HSE06 on a learned potential's paths run on Mg3N2 (space group Ia-3), N migration by the vacancy mechanism, charge: -3, path: the easiest finished: migration energy = 2.29 eV
DFT (r2SCAN) run on Y2O3, As migration by the interstitial mechanism, bixbyite, charge +3 (remark: this method missed its lab check) finished: migration energy Em for 3D transport = 2.00 eV
r2SCAN on a learned potential's paths run on hexagonal LaPtSn (space group P-62m, no. 189), lanthanum vacancy (V_La) diffusion, path: the easiest finished: migration energy = 2.04 eV
hybrid DFT (HSE06) run on YOF (space group R-3m), Zr migration by the interstitial mechanism, rhombohedral, charge +2, unpaired electrons: 2 (remark: In r2SCAN the search met a form with two or more host atoms on other elements' sites, 4.4 eV under the path's top; If the spin changes on the way, to 0 unpaired electrons, the barrier in r2SCAN could be as low as 4.44 eV; If the spin changes on the way, to 0 unpaired electrons, the barrier in HSE06 could be as low as 4.43 eV) finished: E_mig within the (0 0 1) plane = 4.62 eV
CCSD(T) embedded in RPA+ run on θ-Al2O3, migration of the hydrogen interstitial, q=+1 (remark: this method missed its lab check) finished: migration energy barrier in the [0 1 0] direction = 0.37 eV
RPA+ on r2SCAN's orbitals run on InP, Ni migration by the interstitial mechanism, zinc-blende, charge 0 finished: migration energy Em for 3D transport = 0.74 eV
DFT (r2SCAN) run on hexagonal La2O3 (space group P-3m1, no. 164), oxygen-vacancy-assisted migration of oxygen-site carbon, q=0 finished: E_mig within the (0 0 1) plane = 0.94 eV, highest solute-jump saddle-point energy Esp = 0.94 eV, 3D migration energy Em (upper bound) = 1.07 eV
DFT (r2SCAN) run on rhombohedral LaAlO3 (space group R-3c, no. 167), migration of the chlorine interstitial, q=+1 finished: migration barrier for 3D percolation = 1.70 eV
RPA+ on HSE06's orbitals run on diamond-cubic Si, migration of the argon interstitial, q=0 finished: migration energy Em for 3D transport = 1.27 eV
r2SCAN on a learned potential's paths run on orthorhombic Sr3Sn2O7 (space group Cmcm, no. 63), oxygen vacancy (V_O) diffusion, ion charge: -2, path: the easiest finished: migration energy = 0.60 eV
CCSD(T) embedded in RPA+ run on zinc-blende BAs, migration of the bromine interstitial, q=-1 (remark: The region's orbitals weren't clearly set apart from the rest in both structures, so the two regions may not be alike; The program warned of embedding_orbital_count_uncertain; this method missed its lab check) finished: migration energy Em for 3D transport = 1.11 eV
DFT (r2SCAN) run on zinc-blende GaSb (space group F-43m, no. 216), migration of the potassium interstitial, q=+1 finished: migration barrier for 3D percolation = 1.47 eV